Computed values

| Crystal | Symmetry | Case | Method | Net magnetic moment [μB/atom] |
|---|---|---|---|---|
| Ba<sub>2</sub>CuNiO<sub>4</sub> | C2/m, No. 12 | -1% biaxial strain in the (001) plane | LDA+U | 0.1 |
| FeIr<sub>5</sub> | Cmmm, No. 65 | +2.4% uniaxial strain along [100], other dimensions held | HSE06 | 0.0 |